PBEsol ΔSCF on r²SCAN+rVV10 geometries run on bare (111)-oriented copper surface, surface Cu atom (bonded to 9 Cu, and to Cl of the adsorbate; 0.1 Å above the adsorbate-free surface's top heavy atom; one of 4 alike) beside reacted MoOCl4 (split into Cl3MoO (on Cu) and Cl (on Cu)), adsorbate coverage of 1.14 per nm² (remark: its lab check passed, but had no case like this; other products may be lower) finished: Cu 2p3/2 binding energy (referenced to the Fermi level, calibrated to one measured line) = 932.53 eV, copper 2p3/2 core-electron binding energy shift (ΔCEBE) from the same level in the substrate = -0.28 eV